## LiScPdSn(110) in F-43m, thickness t = 6.8 Å
MGGAC results
workfunction: 2.87 eV

## MgZrRuRh(110) in F-43m, thickness t = 8.9 Å
PBEsol results
workfunction: 4.31 eV

## LiInF3, (001) film, slab thickness of about 13 Å, indexed in the ordered cell, In atoms nearest the surface replaced with Tl
r2SCAN results
mean density of states in a window of roughly ±0.2 eV centred on EF: 0.216 states/eV per atom

## Ge7S2Te5 in Cm
r²SCAN0 results
calculated largest eigenvalue gap in the neighborhood of the Fermi level: 1.213 eV
calculated HOMO-LUMO gap: 1.213 eV

## Zr2RuGe2(100) in P4/mbm, thickness t = 12.9 Å
r²SCAN+D3(BJ) results
surface energy per unit area: 2.34 J m⁻²

## Pd13Sn2(100) in P-1, thickness t = 9.0 Å
HSE06 results
remark: doubtful: it includes the strain energy of another functional's geometry
surface energy per unit area: 1.45 J m⁻²

## MgAu6 in P4/mmm, neutral point defect Vac_Au (8-fold site), 28-atom supercell
r2SCAN results
average outward movement of the atoms coordinating the defect site: -0.061 Å
greatest distance moved by any host atom: 0.062 Å

## D019 MoCo3 in P63/mmc, point defect Ga_Co, 1 out of 18
PET-OMat-S (machine-learned potential) results
energy of substitution: 0.20 eV